{"formula": "rhodium silicide", "sg": "Pnma", "case": "stoichiometric composition", "xc": "RPBE + transition-state theory with r2SCAN vibrations", "remark": "the same calculation in r2SCAN missed its lab check on diffusion in compounds; a lower path may exist", "local Arrhenius slope at 300 °C, as an activation energy, of the net-transport (not tracer) diffusivity of Rh in the a direction [eV]": 4.35, "log₁₀(D_a / cm² s⁻¹) for net Rh transport at 100 °C (non-tracer)": -58.4, "log₁₀(D_a / cm² s⁻¹) for net Rh transport at 300 °C (non-tracer)": -38.0, "log₁₀(D_a / cm² s⁻¹) for net Rh transport at 400 °C (non-tracer)": -32.3}
{"formula": "alpha-quartz silica", "sg": "P3₂21", "case": "nearest-neighbor Al_Si–Cuᵢ pair, charge +1, spin 1/2, about C1 symmetry, nucleus: O with 1 Si at 1.64 Å, 1 Al at 1.81 Å and 1 Cu at 1.86 Å, 1.86 Å from the atom with the most spin", "xc": "r2SCAN on HSE06 geometries", "¹⁷O quadrupole coupling constant [MHz]": 4.80, "local spin population from Voronoi analysis [electrons]": 0.095}
{"formula": "gas-phase ion-pair formation e⁻ + AlH2Ph → AlH2⁺ + Ph⁻ + e⁻", "xc": "B2GP-PLYP-D3(BJ)//ωB97X-D3(BJ)", "remark": "not checked against measurements", "thermodynamic threshold (T = 0 K) [eV]": 10.01}
{"formula": "gas-phase dissociation Nb(OMe)3⁻ → Nb(OMe)2⁻ + OCH3", "xc": "ωB97M-V//ωB97X-D3(BJ)", "remark": "not checked against measurements", "dissociation energy at 0 K [eV]": 3.59}
{"formula": "breithauptite (NiSb)", "sg": "P63/mmc", "observed": "a = 3.948, c = 5.15 Å (NiAs type)", "xc": "r2SCAN", "lattice parameter a [Å]": 3.932, "lattice constant c [Å]": 5.117}
{"formula": "aqueous cleavage of the Si-F bond of Si(OSiH3)2(OH)-F (a cluster model of fluorinated SiO2) by OH⁻", "case": "extra explicit waters: 3, etchant: 1 M, mechanism: associative", "xc": "ωB97M-V/SMD//B3LYP-D4", "remark": "this method missed its lab check", "gas-phase electronic contribution to the activation free energy at 25 °C [kJ mol⁻¹]": 36.2, "continuum solvation contribution to the Gibbs energy of activation at 25 °C [kJ mol⁻¹]": 15.9, "zero-point energy contribution to the Gibbs free energy of activation at 25 °C [kJ mol⁻¹]": -0.6, "thermal contribution to the activation enthalpy (excluding zero-point energy) at 25 °C [kJ mol⁻¹]": -7.1, "entropic component of the activation free energy (−TΔS, 25 °C) [kJ mol⁻¹]": 16.7}
{"formula": "gas-phase reaction ZnHCl → ZnCl + H", "xc": "a collision-limit estimate on r2SCAN-D4//PBE0-D3(BJ)", "remark": "not checked against measurements", "upper bound on log10(k∞/s⁻¹) at 200 °C": -19.7, "upper bound on log10(k∞/s⁻¹) at 300 °C": -13.4, "upper bound on log10(k∞/s⁻¹) at 400 °C": -8.9}
{"formula": "amorphous In-Ga-Zn oxide (In:Ga:Zn = 1:3:2)", "case": "O atom (bonded to 1 In, 2 Ga and 1 Zn at 1.89 to 2.30 Å), defect-free, quenched sample 7", "xc": "LAK on r2SCAN geometries", "remark": "such values missed their lab check; a learned potential made the glass; the sign means little, as η is near 1", "¹⁷O NMR quadrupolar coupling parameter C_Q [MHz]": -1.62}